First-principles data

clean Mo(110), MoCl5 adsorbed on a full inhibitor layer of hexanethiol (bound by HexSH → C6H13* + S* + ½ H2; 2.6 per nm²), less one molecule per cell,, 1.54 nm² periodic slab, gas held at 10 Pa | transition-state theory on optB88-vdW//r²SCAN+rVV10 (remark: not checked against measurements; its electronic state is in doubt; with estimated vibrations) | log10(θ) at adsorption-desorption equilibrium for the intact molecule, 400 °C, reactions ignored: 0.0